Computed values

| Compound | Space group | Case | Method | Remark | Near-Fermi-level density of states (DOS, window half-width ≈ 0.2 eV) [states/eV per atom] |
|---|---|---|---|---|---|
| hafnium titanium nitride (HfTiN2) | P4/mmm | (110) slab, film 6.5 angstroms in thickness | GGA-PBE | - | 0.421 |
| LuNi2B2C | I4/mmm | - | GGA-PBE | - | 0.490 |
| Ta2AsP | P-6m2 | (11-20) slab, film 8.3 angstroms in thickness | revPBE | - | 0.440 |
| PbSiGe2 | R3m | (11-20) surface, 8.5 Å film | DFT-LDA | doubtful | 0.237 |